nitrogen at the coincidence-lattice interface of rhodium (111) with the tantalum-terminated (0001) face of WC-type TaN, Γ = 1/1.00 atoms/nm², 16:13 interface supercell, twisted by 13.9°, TaN lattice strained 1.5% and 1.5% by PBEsol (remark: not checked against measurements; an idealized interface, with no sites tried inside the TaN) => segregation energy at the most stable site, relative to an interstitial site in bulk Rh (negative = favorable segregation) -2.10 eV